Computed values

DFT (PBEsol) predicts that Zr substituting for Nb in NbGaF6 (R-3) (1 in 4) has a lattice constant a of 5.953 Å, a lattice constant c of 15.11 Å, a mean distance from the doped site to its 6 nearest neighbours of 2.016 Å and a change in volume per atom of -13.21 %.

r2SCAN meta-GGA gives Pt substituting for Ir in Mg6IrZn (I4/mmm) (11.1% Pt) a lattice constant a of 4.536 Å, a lattice constant c of 14.59 Å, a mean distance from the doped site to its 8 nearest neighbours of 2.739 Å and a change in volume per atom of 0.328 %.

r2SCAN meta-GGA predicts that CNbRu (P4/nmm) has a lattice constant a of 3.092 Å, a lattice constant c of 7.699 Å, a density of 9.294 g/cm³, a mean distance to the nearest neighbour of 2.074 Å and a mean distance from C to its 6 nearest neighbours of 2.164 Å.

r2SCAN meta-GGA gives Cd incorporated on the In sublattice in wurtzite indium antimonide (P6$_3$mc) (x_Cd = 4.17%) a lattice constant a of 4.616 Å, a lattice constant c of 7.608 Å, a mean distance from the doped site to its 4 nearest neighbours of 2.809 Å and a change in volume per atom of -0.334 %.